Simulation summary

With hybrid DFT (HSE06), we obtain for BaPb3SeS3 [I4/mmm] a theoretical bandgap of 1.42 eV.
Calculations on the (11-20) surface of PbCdSnS3 [P3m1] (d_slab = 6.0 Å) with hybrid DFT (HSE06) yield an average nearest-neighbor distance of 2.536 Å, a vertical distance between the film's topmost and bottommost nuclei of 4.425 Å and a minimum nearest-neighbour distance of 2.374 Å.
With r2SCAN+rVV10, we obtain for a Ru atom occupying a vanadium lattice site (Ru_V) in L10 VRh (1 in every 16 substituted) (remark: doubtful: the cells may be in different spin or electronic states, so their differences needn't come from the stated change) a density of states N(E) averaged over approximately E_F ± 0.4 eV of 0.939 states/eV per atom.
With PET-MAD-S 1.6 (machine-learned potential), we obtain for a Hg atom occupying a Zn lattice site (Hg_Zn) in Cu2ZnSnS4 [I-42m] (1 in every 4 substituted) a ΔE_sub of 1.64 eV.